Crystal & Symmetry & System & Theory & Remark & Result \\
\hline
α-AlF3(01-12) at its fivefold-coordinated site & - & ligand transfer F* + TiCl4 → Cl* + TiFCl3, which hands Cl to a top Al atom (originally bonded to 5 F), 1.92 nm² supercell & r2SCAN+rVV10 & the ligand ends on another atom & ZPVE correction to ΔE_rxn (separated products relative to separated reactants) -0.01 eV \\
the gas-phase reaction Zr(OMe)4 + HF → ZrF(OMe)3 + MeOH & - & - & transition-state theory on r2SCAN-D4//PBE0-D3(BJ) & not checked against measurements; the saddle lies below the separated products; the reactants first form a complex; the barrier from the reactants' complex may be much higher; at the collision or kT/h limit & log10 of the rate per molecule in s⁻¹ at a co-reactant partial pressure of 100 Pa and 300 °C 6.9; log10 of the rate per molecule in s⁻¹ at a co-reactant partial pressure of 100 Pa and 400 °C 6.9 \\
second transition state in the aqueous cleavage of the Si-O bond of Si(OH)3-OSi(OH)3 (a cluster model of SiO2) by water (helped by H2PO4⁻) & - & 3 further explicit waters, etchant at 1 mol/L, associative path; at this point: Si-O breaks and H transfer & ωB97M-V/SMD//B3LYP-D4 & - & WBI(Si–O_leaving) 0.41; intrinsic atomic orbital partial charge on the central silicon atom 1.88 e; intrinsic atomic orbital (IAO) charge of the departing oxygen -0.93 e \\
reaction Ir(acac)3(g) + 69/4 O2(g) → Ir(s) + 15 CO2(g) + 21/2 H2O(g) & - & acac: acetylacetonate & ωB97M-V with measured sublimation enthalpies & this method missed its lab check & change in enthalpy on reaction, ΔH, at 298 K -74.46 eV \\
P42/nmc tetragonal ZrO2 containing 3.12% tin on the metal sites & - & unstressed, disorder represented by a single Zr31SnO64 quasirandom cell & GGA-PBEsol & not checked against measurements & mean optical dielectric constant 5.57 \\
gaseous SiCl2Br & - & name: bromodichlorosilyl radical & r2SCAN-D4//ωB97X-D3(BJ) & not checked against measurements & vertical ionization potential 9.01 eV; vertical electron affinity 1.77 eV; electron affinity (adiabatic) 2.77 eV; vertical detachment energy of the anion 3.53 eV \\
one Pd atom on free-standing monolayer 1H-WSe2 with a vacancy of one W and three of its Se neighbours (cut from the upper face) & - & - & RPBE on r2SCAN+rVV10 geometries & not checked against measurements; leaving the opening costs more; this method shows no barrier at that structure & penetration barrier from below, relative to the landing site -0.02 eV \\
hydroxylated monoclinic HfO2(-111) surface (2.3 terminal OH/nm², 2.3 bridging OH/nm²) & - & O atom (bonded to H and C, and to Hf of the surface; donating an H bond to O) of intact adsorbed MeOH, at a coverage of 0.76/nm² & r2SCAN on r2SCAN+rVV10 geometries & - & ground-state QTAIM charge of O -1.25 e; final-state partial charge on O from Bader analysis, including the charge of the core hole -0.76 e; ΔN_Bader of the adsorbate (core-hole state minus ground state, overestimates charge transfer) 0.19 \\
methylated amorphous SiO2 (a model of SiOCH), with 2.8 Si-CH3 and 1.4 OH per nm², carrying the product of O-H* + Ru(EtCp)(dmpd) → O-Ru(EtCp)* + Hdmpd & - & reaction Ru(EtCp)* + H2 → RuH(EtCp)* + H* (with that H on an atom that held the fragment), 1.45 nm² periodic slab, gas held at 10 Pa & transition-state theory on ωB97M-V//r2SCAN+rVV10 & not checked against measurements; one patch of a glass that a learned potential made; the precursor's own reaction is doubtful; the slab may have a lower form & Arrhenius activation energy of the reaction from the adsorbed state at 250 °C 0.93 eV; log10 of the forward rate constant from the adsorbed state (s⁻¹) at 250 °C 4.2; log10 of the back-reaction rate constant in s⁻¹ at 250 °C 12.0; lg(rf / s⁻¹) per site, reverse reaction excluded, T = 250 °C -2.3 \\
Sb in place of one Co atom 1.9 Å below the ferromagnetic Co(0001) surface & - & - & rev-vdW-DF2 & - & Sb z-coordinate relative to the top atoms of the clean slab (positive towards vacuum) -1.89 Å; displacement Δr of Sb from its nominal lattice site 0.05 Å; shortest Sb–Co distance 2.54 Å; Sb Bader charge 0.30 e; change in the slab's magnetic moment -3.4 μB; max. host atom displacement 0.20 Å \\
an adatom of F on free-standing monolayer 1T-ZrSe2 & - & - & HSE06 hybrid DFT & - & stable charge state at midgap Fermi level -1 e; q_max (stable charge states) 0.00 e; lower limit of the stable charge-state range -1 e \\
Si4O5N2 deposited on Si(001) & - & interface #2 & HISS & one small model of the interface; the same calculation in HSE06 missed its lab check & hole barrier from Si into amorphous Si4O5N2 (VBM of Si minus VBM of amorphous Si4O5N2) 2.55 eV; CBO, CBM of a-Si4O5N2 minus CBM of Si 2.91 eV \\
amorphous 1:3:6 indium-gallium-zinc oxide & - & H atom (neighbours Zn at 1.68 Å (which has 3 O), Ga at 1.90 Å (4 O), Zn at 2.22 Å (4 O); nearest O at 2.42 and 2.46 Å) at an O vacancy holding one H (charge -1; as H on metal; the missing O was bonded to 2 Ga and 2 Zn; nearest metals Ga at 1.3 Å, Zn at 1.8 Å, Zn at 2.0 Å, Zn at 3.1 Å and Ga at 3.6 Å) & r2SCAN meta-GGA & such values missed their lab check, which had only other elements; a learned potential made the glass; metals trap two of the electrons, and in HSE06 such forms are almost never as stable as charge +1; includes a lasting rearrangement of the glass & ²H quadrupole coupling constant C_Q 0.041 MHz; EFG tensor asymmetry 0.31 \\
Be–Cr pair (neutral atoms, isolated) & - & projectile: Cr, target: Be at rest, energy: lab frame, scattering: classical, potential: repulsive part, state: lowest found & scalar-relativistic r2SCAN & not checked against measurements & Sn at 677 eV 289 eV Å²; Sn at 2031 eV 457 eV Å²; Sn at 6770 eV 621 eV Å²; Sn at 20309 eV 719 eV Å² \\
amorphous 1:2:1 indium-gallium-zinc oxide & - & Ga atom (bonded to 4 O; 3.78 Å from the defect) at interstitial H (charge +1; as a hydroxyl; nearest metals Zn at 2.4 Å, Ga at 2.4 Å, In at 2.4 Å, Ga at 2.8 Å and In at 2.8 Å) & LAK on r2SCAN geometries & such values missed their lab check; a learned potential made the glass & ⁷¹Ga quadrupolar coupling constant C_Q 5.2 MHz \\
hydroxylated wurtzite ZnO(10-10), with 3.0 terminal OH, 3.0 bridging OH and 3.0 H2O per nm² & - & reaction O-H* + ZrCl4 → O-ZrCl3* + HCl (first ligand exchange), 1.34 nm² supercell & ωB97M-V//r2SCAN+rVV10 & not checked against measurements; other bonds change too & binding energy before reaction (negative if bound) -2.49 eV; reaction energy from separated reactants to separated products -1.17 eV; reaction energy ΔE, separated reactants → adsorbed products (before desorption) -1.20 eV; desorption energy E_des (gaseous product) 0.03 eV \\
Al3Zr & Pm-3m, #221 & Zr on Al's site paired with one Al vacancy & r2SCAN meta-GGA & not checked against measurements & Eb (> 0 is attractive) for Al vacancy and Zr on Al's site -0.06 eV \\
gas-phase reaction WCl(OH)5 → W(OH)5 + Cl & - & - & r2SCAN-D4//PBE0-D3(BJ) & - & reaction enthalpy for bond cleavage at 298 K 309.1 kJ mol⁻¹ \\
a-Al2O3 slab with 7.2 surface OH per nm² & - & reaction O-H* + HfCl4 → O-HfCl3* + HCl at a full inhibitor layer of ethanol (bound by EtOH + OH* → C2H5O* + H2O; 5.4 per nm²), less one molecule per cell,, 1.11 nm² periodic slab, gas held at 10 Pa & transition-state theory on ωB97M-V//r2SCAN+rVV10 & not checked against measurements; one patch of a glass that a learned potential made; the slab has a lower form; with estimated vibrations & log10(r_net / s⁻¹) per site at 150 °C, competing reactions neglected 2.2; log10(r_net / s⁻¹) per site at 250 °C, competing reactions neglected 3.9; log10(r_net / s⁻¹) per site at 350 °C, competing reactions neglected 4.0 \\
an interstitial O2 molecule in amorphous In-Ga oxide (In:Ga = 1:2) & - & at a site beside a void where it rests at charge 0 as a triplet O2 molecule, with O bonded to Ga at 2.26 Å, and O bonded to no metal & r2SCAN meta-GGA & a learned potential made the glass; not checked against measurements, and a related check on crystals missed; one site in one model & correlation energy U 0.78 eV \\
XeF2 adsorbed on β-Si3N4(0001) with 6.0 F and 6.0 NH per nm² & - & coverage 0.67 per nm², intact & rev-vdW-DF2//r2SCAN+rVV10 & not checked against measurements; at best metastable, as a reacted form is lower in r2SCAN+rVV10 & ΔE_ads (negative means binding) -0.37 eV \\
gas-phase dissociation BF3(SMe2)⁻ (in loosely held pieces) → BF2(SMe2) + F⁻ & - & - & ωB97M-V//ωB97X-D3(BJ) & not checked against measurements & dissociation energy at 0 K 4.27 eV \\
amorphous 1:3:2 indium-gallium-zinc oxide & - & Zn atom (bonded to 4 O; 3.31 Å from the defect) at interstitial H (charge -1; as H on metal; nearest metals Zn at 1.8 Å, In at 1.9 Å, Ga at 2.7 Å, In at 3.2 Å and Ga at 3.2 Å) & r2SCAN meta-GGA & such values missed their lab check; a learned potential made the glass; usually not the lowest form at this charge & ⁶⁷Zn quadrupolar coupling constant C_Q 23.8 MHz; EFG tensor asymmetry 0.68 \\
gaseous Zn(NHMe)2⁻ & - & doublet, anion of: bis(methylamido)zinc & ωB97X-D3(BJ) & the ion is at best metastable & Hirshfeld charge on Zn -0.01 e; Hirshfeld charge on each methylamido ligand -0.50 e; Hirshfeld Nα − Nβ for the Zn atom 0.77; Hirshfeld spin population on each methylamido ligand 0.13 \\